- SSe<sub>2</sub>TeZr<sub>2</sub> (space group P3m1): BEEF-vdW E<sub>form</sub> -1.29 eV atom⁻¹
- Sn3SiS4Te4 (space group P1): DFT-LDA E<sub>form</sub> -0.22 eV atom⁻¹
- GePdTe (space group Pmn2<sub>1</sub>): optPBE-vdW E<sub>form</sub> -0.27 eV atom⁻¹
- SrMgZn2Al2 (space group P-3m1): PBEsol+D3(BJ) E<sub>form</sub> -0.17 eV atom⁻¹
- In<sub>7</sub>Sn<sub>2</sub> (space group P-31m): r²SCAN+SOC E<sub>form</sub> 0.04 eV atom⁻¹
- CeZrPd2Sb2 (space group P-3m1): MACE-MPA-0 (machine-learned potential) (remark: not the ground state) E<sub>form</sub> -0.87 eV atom⁻¹
- CSi<sub>5</sub> (space group Imm2): DFT-LDA (remark: doubtful: it includes the strain energy of another functional's geometry) E<sub>form</sub> 0.12 eV atom⁻¹
- CdI<sub>4</sub>Nb (space group C2/m): DFT-LDA E<sub>form</sub> -0.81 eV atom⁻¹
- Pt<sub>5</sub>Tl (space group Cmmm): DFT-LDA E<sub>form</sub> -0.01 eV atom⁻¹
- FeSiY (space group P4/nmm): revTPSS (remark: doubtful: it includes the strain energy of another functional's geometry) E<sub>form</sub> -0.69 eV atom⁻¹
- Au<sub>2</sub>Ga (space group P6<sub>3</sub>/mmc): PET-OMat-S (machine-learned potential) E<sub>form</sub> -0.15 eV atom⁻¹
- Al<sub>7</sub>As<sub>2</sub>P<sub>2</sub>Sb<sub>3</sub> (space group R3m): r²SCAN E<sub>form</sub> -0.44 eV atom⁻¹
- Mg<sub>3</sub>Se<sub>2</sub>Te<sub>3</sub>Zn<sub>2</sub> (space group Imm2): SevenNet-0 (machine-learned potential) E<sub>form</sub> -0.82 eV atom⁻¹
- millerite (NiS): DFT-LDA E<sub>form</sub> -0.58 eV atom⁻¹; vs lab value: formation enthalpy -84.9 kJ/mol (millerite, 298 K)
- Cs<sub>3</sub>RbTe<sub>4</sub> (space group Pm): GGA-PBEsol E<sub>form</sub> -0.86 eV atom⁻¹
- As<sub>5</sub>Ga<sub>4</sub>In (space group R3m): GGA-PBEsol E<sub>form</sub> -0.27 eV atom⁻¹
- MgAs2O6 (space group P-31m): r²SCAN+D3(BJ)-ATM E<sub>form</sub> -1.81 eV atom⁻¹
- HgMg<sub>3</sub>Mn<sub>2</sub>S<sub>6</sub> (space group P3m1): GGA-PBEsol (remark: not the ground state) E<sub>form</sub> -0.87 eV atom⁻¹
- MgCdTeS (space group Pm): PET-MAD-S 1.6 (machine-learned potential) E<sub>form</sub> -0.92 eV atom⁻¹
- Cd<sub>3</sub>Mn<sub>3</sub>Se<sub>4</sub>Te<sub>2</sub> (space group P3m1): HSE (remark: not the ground state; doubtful: it includes the strain energy of another functional's geometry) E<sub>form</sub> -0.80 eV atom⁻¹
- Ge<sub>4</sub>Si<sub>3</sub>Sn (space group P3m1): r²SCAN+rVV10 E<sub>form</sub> 0.08 eV atom⁻¹
- BaCu<sub>2</sub>Sn<sub>2</sub> (space group C2/m): rVV10 (remark: doubtful: it includes the strain energy of another functional's geometry) E<sub>form</sub> -0.35 eV atom⁻¹
- BiMgNa (space group F-43m): r²SCAN E<sub>form</sub> -0.46 eV atom⁻¹
- MgIn2 (space group Cmmm): rev-vdW-DF2 (remark: doubtful: it includes the strain energy of another functional's geometry) E<sub>form</sub> -0.05 eV atom⁻¹